r2SCAN+rVV10 gives a (001)-oriented HgSn7S8 surface in Pmc21 a surface energy γ of 0.3 J m⁻².

r2SCAN+rVV10 predicts that a (001)-oriented Cu2AuTaTe4 surface in P-42m has a surface energy γ of 0.5 J m⁻².

DFT-PBEsol predicts that a (100)-oriented UHf3C4 surface in Cmmm has a surface energy γ of 1.9 J m⁻².

r2SCAN+rVV10 gives a (100)-oriented Nb3V surface in Fm-3m a surface energy γ of 2.7 J m⁻².

DFT-r2SCAN gives a (10-11)-oriented W9C4 surface in R32 a surface energy γ of 2.9 J m⁻².

DFT-r2SCAN predicts that a (10-1)-oriented Rb3AlO3 surface in P-1 has a surface energy γ of 0.3 J m⁻².

r2SCAN+rVV10 gives a (31-1)-oriented La4LuON4 surface in C2/m a surface energy γ of 1.1 J m⁻².

DFT-r2SCAN predicts that a (100)-oriented Sn2Nb2O7 surface in Iba2 (remark: may be polar) has a surface energy γ of 1.2 J m⁻².

DFT-r2SCAN predicts that a (0001)-oriented Pb10Ir6O27 surface in R3m has a surface energy γ of 0.8 J m⁻².

DFT-r2SCAN predicts that a (110)-oriented Lu4Rh7Ge6 surface in Im-3m has a surface energy γ of 1.8 J m⁻².

DFT-r2SCAN predicts that the (02-21) surface of MnFe6Co in R-3m has a surface energy γ of 2.5 J m⁻².

DFT-r2SCAN predicts that a (10-14)-oriented SrHf(BO3)2 surface in R-3 has a surface energy γ of 0.9 J m⁻².

r2SCAN+rVV10 predicts that the (011) surface of GdSc22AlTe12S24 in Pmm2 (remark: may be polar) has a surface energy γ of 0.7 J m⁻².

DFT-r2SCAN gives the (1-10) surface of Cu15CdZnB15S32 in P1 a surface energy γ of 0.3 J m⁻².

r2SCAN+rVV10 gives a (001)-oriented Tb7Cu3Te12 surface in P1 a surface energy γ of 0.3 J m⁻².

DFT-r2SCAN gives the (10-11) surface of AcSn3 in R-3m a surface energy γ of 0.6 J m⁻².

DFT-r2SCAN gives a (21-31)-oriented ordered Sr1.5Ca1.5ScIrO6 surface in R32 (remark: may be polar) a surface energy γ of 1.3 J m⁻².

DFT-r2SCAN gives a (10-11)-oriented Zr6O2N surface in P-31m a surface energy γ of 2.0 J m⁻².

r2SCAN+rVV10 gives a (111)-oriented ordered Cs0.25Rb0.75CdCl3 surface in Im-3 a surface energy γ of 0.4 J m⁻².

r2SCAN+rVV10 predicts that a (110)-oriented PtTl2 surface in I4/mcm has a surface energy γ of 0.6 J m⁻².

DFT-r2SCAN gives a (010)-oriented HfTi2N3 surface in Cmcm a surface energy γ of 1.3 J m⁻².

DFT-r2SCAN gives a (110)-oriented D022 TiAl3 surface a surface energy γ of 1.9 J m⁻².

DFT-r2SCAN gives the (211) surface of LiFe2Ir4Ga in I41/amd a surface energy γ of 2.5 J m⁻².

DFT-r2SCAN predicts that a (10-1)-oriented AuCd16Ge8Si8P31 surface in P1 has a surface energy γ of 0.8 J m⁻².